| crystal | symmetry | case | theory | remark | result |
|---|---|---|---|---|---|
| SrNiCu₂ | R3m | neutral strontium monovacancy, 32-atom cell | GGA-PBEsol | - | density of states within about 0.4 eV of the Fermi level 0.515 states/eV per atom |
| HfTiN₂ | P6₃/mmc | - | PET-OMAD-S (machine-learned potential) | without LO-TO splitting | highest zone-center phonon 637 cm⁻¹ |
| VTa2NbC4 | I-4m2 | neutral C vacancy (next to 1 Nb, 3 Ta and 2 V), 32-atom cell | v2-sregTM | - | density of states within about 0.4 eV of the Fermi level 0.439 states/eV per atom |
| CsRbY₂Se₄ | P-6m2 | neutral yttrium monovacancy, 32-atom cell | DFT-LDA | - | largest spin moment on one atom 0.483 μB |